Computed values

Al1 In2 N3 (#71)
functional: GGA-PBEsol
hole mass (harmonic mean over directions): 0.529 m_e
shear modulus (Hill average): 119.0 GPa
Young's modulus (Hill average): 297.5 GPa
Poisson's ratio (Hill average): 0.250
longitudinal speed of sound in a polycrystal: 6.963 km/s

ordered W0.5Mo0.5 (#166), at 6 GPa
functional: r2SCAN+SOC
remark: doubtful: the k-mesh, or the interpolation on it, may be too coarse
density of states within about 0.2 eV of the Fermi level: 0.694 states/eV per atom
mean Fermi velocity: 6.788 10⁵ m/s